Within r²SCAN, Sr3P14 (space group P21/c) is found to have a splitting of the top two valence bands of 0.00 eV.
Within r2SCAN+rVV10, K2BeSnSe4 (space group I-4) is found to have a splitting of the top two valence bands of 0.65 eV.
Ba5WN5 (space group C2/m) was studied in r2SCAN+rVV10, where its splitting of the top two valence bands equals 0.80 eV.
CuC8H16S4I (space group I4) was studied in r2SCAN+rVV10, where its splitting of the top two valence bands equals 0.69 eV.
Within r2SCAN+rVV10, La4N2Te3 (space group C2/m) is found to have a splitting of the top two valence bands of 0.01 eV.
Within r²SCAN, CaSi2B2O8 (space group P-1) is found to have a splitting of the top two valence bands of 0.28 eV.
LiC5H3O2N4·2H2O (space group P1) was studied in r2SCAN+rVV10, where its splitting of the top two valence bands equals 1.43 eV.
Within r²SCAN, LuRhF6 (space group Fm-3m) is found to have a splitting of the top two valence bands of 0.00 eV.